DFT results

Crystal	Case	Method	Result
rearranged form of bare β-Ga2O3(010)	recoil ejection of O from the surface, one trajectory with 8.276 eV imparted along the outward normal to the topmost atom, O, held to the surface by 2 O-Ga bonds, 1.37 nm² surface cell at 0 K	r2SCAN molecular dynamics	normal translational energy E$_{n}$ of O at time 5.54 fs 6.92 eV; normal translational energy E$_{n}$ of O at time 11.92 fs 4.51 eV; normal translational energy E$_{n}$ of O at time 19.72 fs 2.89 eV; normal translational energy E$_{n}$ of O at time 28.7 fs 1.97 eV; normal translational energy E$_{n}$ of O at time 40.56 fs 1.18 eV; normal translational energy E$_{n}$ of O at time 53.91 fs 0.72 eV
fluorinated monoclinic ZrO2(001), with 7.5 bridging F per nm²	recoil ejection of O from the surface, 10.43 eV O recoil perpendicular to and away from the surface, site 0.22 Å below the outermost atom, 2 O–Zr surface bonds, cell area 1.07 nm², 0 K, one run	r2SCAN molecular dynamics	normal translational energy E$_{n}$ of O at time 65.07 fs 0.84 eV